Q: What does r2SCAN give for In1 Sn1 (space group P2_1/m)?
A: The interband ε2 at 0.5 eV is 97, the interband ε2 at 0.75 eV is 62, the interband ε2 at 1 eV is 48, the interband ε2 at 1.25 eV is 38, the interband ε2 at 1.5 eV is 40 and the interband ε2 at 2 eV is 20.

Q: What does r2SCAN give for Cr3 Mo1 (space group Fm-3m)?
A: The interband ε2 at 3 eV is 34 and the interband ε2 at 5 eV is 13.

Q: What does r2SCAN give for Ca2 Cu1 N1 Rh1 (space group P4/mmm)?
A: The interband ε2 at 0.5 eV is 8.7, the interband ε2 at 0.75 eV is 8.1, the interband ε2 at 1 eV is 20, the interband ε2 at 1.25 eV is 25, the interband ε2 at 1.5 eV is 17 and the interband ε2 at 2 eV is 13.

Q: What does r2SCAN give for Mg5 Rh6 Si1 (space group Cmmm)?
A: The interband ε2 at 3 eV is 9.8 and the interband ε2 at 5 eV is 6.5.

Task: estimate the r2SCAN result for Ga1 Ru1 Zr1 (space group P-62m).
Answer: interband ε2 at 3 eV 22 and interband ε2 at 5 eV 15

Q: What does r2SCAN give for Au1 Ga1 Zr1 (space group P-6m2)?
A: The interband ε2 at 0.5 eV is 0.25, the interband ε2 at 0.75 eV is 11, the interband ε2 at 1 eV is 33, the interband ε2 at 1.25 eV is 22, the interband ε2 at 1.5 eV is 21 and the interband ε2 at 2 eV is 26.

Task: estimate the r2SCAN result for Nb1 Rh1 Ru1 Sc1 (space group F-43m).
Answer: interband ε2 at 3 eV 20 and interband ε2 at 5 eV 14

Q: What does r2SCAN give for Ge1 Pr1 Ru1 (space group P4/nmm)?
A: The interband ε2 at 3 eV is 11 and the interband ε2 at 5 eV is 9.6.

Q: What does r2SCAN give for Cr1 Fe2 (space group P-3m1)?
A: The interband ε2 at 0.5 eV is 42, the interband ε2 at 0.75 eV is 43, the interband ε2 at 1 eV is 48, the interband ε2 at 1.25 eV is 39, the interband ε2 at 1.5 eV is 29 and the interband ε2 at 2 eV is 27.

Task: estimate the r2SCAN result for Ir1 Pd1 Ti2 (space group P4/mmm).
Answer: interband ε2 at 0.5 eV 58, interband ε2 at 0.75 eV 57, interband ε2 at 1 eV 46, interband ε2 at 1.25 eV 34, interband ε2 at 1.5 eV 24 and interband ε2 at 2 eV 20

Q: What does r2SCAN give for Au1 C2 Hf4 In1 (space group P-6m2)?
A: The interband ε2 at 0.5 eV is 32, the interband ε2 at 0.75 eV is 33, the interband ε2 at 1 eV is 34, the interband ε2 at 1.25 eV is 20, the interband ε2 at 1.5 eV is 21 and the interband ε2 at 2 eV is 14.

Task: estimate the r2SCAN result for Al5 Ca1 (space group P6/mmm).
Answer: interband ε2 at 0.5 eV 103, interband ε2 at 0.75 eV 92, interband ε2 at 1 eV 44, interband ε2 at 1.25 eV 31, interband ε2 at 1.5 eV 32 and interband ε2 at 2 eV 25

Q: What does r2SCAN give for MgAgIn2 (space group R-3m)?
A: The interband ε2 at 3 eV is 7.7 and the interband ε2 at 5 eV is 1.7.

Q: What does r2SCAN give for Mg1 Ni1 Sr1 (space group Immm)?
A: The interband ε2 at 3 eV is 6.6 and the interband ε2 at 5 eV is 2.1.

Q: What does r2SCAN give for As4 Cu1 Ir3 La2 (space group P-4m2)?
A: The interband ε2 at 0.5 eV is 64, the interband ε2 at 0.75 eV is 36, the interband ε2 at 1 eV is 26, the interband ε2 at 1.25 eV is 22, the interband ε2 at 1.5 eV is 16 and the interband ε2 at 2 eV is 10.

Q: What does r2SCAN give for As4 La3 Rh4 (space group Immm)?
A: The interband ε2 at 0.5 eV is 34, the interband ε2 at 0.75 eV is 24, the interband ε2 at 1 eV is 22, the interband ε2 at 1.25 eV is 18, the interband ε2 at 1.5 eV is 17 and the interband ε2 at 2 eV is 18.

Task: estimate the r2SCAN result for Sb2 Sc3 Se1 (space group Immm).
Answer: interband ε2 at 3 eV 12 and interband ε2 at 5 eV 6.8

Q: What does r²SCAN+rVV10 give for C1 Te5 Zr4 (space group C2/m)?
A: The interband ε2 at 3 eV is 9.9 and the interband ε2 at 5 eV is 9.2.

Q: What does r2SCAN give for Ca1 Ir1 La1 (space group Pnma)?
A: The interband ε2 at 3 eV is 12 and the interband ε2 at 5 eV is 8.0.

Q: What does r2SCAN give for ThCr2Si2-type SrPd2Sb2?
A: The interband ε2 at 3 eV is 9.8 and the interband ε2 at 5 eV is 6.8.

Q: What does r2SCAN give for Mg2 Sc1 Y1 (space group Fm-3m)?
A: The interband ε2 at 0.5 eV is 39, the interband ε2 at 0.75 eV is 19, the interband ε2 at 1 eV is 15, the interband ε2 at 1.25 eV is 18, the interband ε2 at 1.5 eV is 23 and the interband ε2 at 2 eV is 14.

Q: What does r2SCAN give for Al1 Mo1 Si1 (space group Fdd2)?
A: The interband ε2 at 0.5 eV is 6.4, the interband ε2 at 0.75 eV is 5.3, the interband ε2 at 1 eV is 5.1, the interband ε2 at 1.25 eV is 6.3, the interband ε2 at 1.5 eV is 12 and the interband ε2 at 2 eV is 22.

Q: What does r2SCAN give for Cu2 Ge1 La1 Si1 Y1 (space group P3m1)?
A: The interband ε2 at 3 eV is 11 and the interband ε2 at 5 eV is 9.2.

Q: What does r2SCAN give for Zr2Al3 (space group Fdd2)?
A: The interband ε2 at 3 eV is 15 and the interband ε2 at 5 eV is 12.

Task: estimate the r2SCAN result for Zr5Pb3P (space group P63/mcm).
Answer: interband ε2 at 0.5 eV 37, interband ε2 at 0.75 eV 33, interband ε2 at 1 eV 28, interband ε2 at 1.25 eV 20, interband ε2 at 1.5 eV 23 and interband ε2 at 2 eV 21

Q: What does r2SCAN give for C1 Nb6 P2 (space group C2/m)?
A: The interband ε2 at 3 eV is 19 and the interband ε2 at 5 eV is 12.

Q: What does r2SCAN give for Al2 Fe3 W1 (space group P4/mmm)?
A: The interband ε2 at 3 eV is 13 and the interband ε2 at 5 eV is 11.

Task: estimate the r2SCAN result for Co1 Cu1 Ge2 Zr2 (space group P3m1).
Answer: interband ε2 at 3 eV 16 and interband ε2 at 5 eV 12

Task: estimate the r²SCAN+rVV10 result for SrAg2InSe4 (space group I-42m).
Answer: interband ε2 at 3 eV 5.0 and interband ε2 at 5 eV 6.8

Q: What does r2SCAN give for TaMo3 (space group Immm)?
A: The interband ε2 at 0.5 eV is 44, the interband ε2 at 0.75 eV is 29, the interband ε2 at 1 eV is 34, the interband ε2 at 1.25 eV is 35, the interband ε2 at 1.5 eV is 32 and the interband ε2 at 2 eV is 27.

Task: estimate the r2SCAN result for Sn3 Sr2 Zn1 (space group Pmm2).
Answer: interband ε2 at 3 eV 12 and interband ε2 at 5 eV 5.1

Q: What does r²SCAN+rVV10 give for Bi3 Mg7 N2 (space group Cmmm)?
A: The interband ε2 at 3 eV is 12 and the interband ε2 at 5 eV is 8.9.